First-principles data

rhombohedral In4NPSb2 (R3m, no. 160) by PBEsol => V/N 26.9 Å³/atom
monoclinic AlInGa3N5 (Cm, no. 8) by r2SCAN => V/N 9.9 Å³/atom
orthorhombic Ca3PSb (Pmm2, no. 25), -1.5% equibiaxial strain in (010) by r2SCAN+D3(BJ) => V/N 33.4 Å³/atom
Sn6As3I2Cl (C2/m) by MACE-MPA-0 (machine-learned potential) => V/N 30.4 Å³/atom